Simulation summary

Crystal  Space group  Case  Method  Volume [Å³/atom]
ordered Hf1.5Ti1.5C2  #156  P = 16 GPa  GGA-PBEsol  12.4
TiSiO4  #3  +1.6% uniaxial deformation along [010]  GGA-PBEsol  16.1
Hg3PO4I  #198  -  GGA-PBE  17.0
MgY2Ge2  P4/mbm  +3% biaxial strain in the (100) plane  GGA-PBEsol  22.6